Ti6Co16Si7 (Fm-3m) by DFT-PBE -> magnetic moment 0.00 μB per atom